Simulation summary

1. Ho6MgFeNi8Sb8 (#216): r2SCAN (remark: 4f moments left out; the magnetic order is undecided) largest atomic moment 3.42 μB, magnetisation 0.00 T, size of the spin polarisation at Fermi level 0.00 %, lead of parallel spins over the best other order -3 meV per magnetic atom